We ran N12-SX on Hf3ZrN4O2 in Amm2 and found that its theoretical min. direct gap is 3.368 eV. We ran HSE06 on NaAgTa2N4 in P1 (at 8 GPa) and found that its theoretical min. direct gap is 2.790 eV.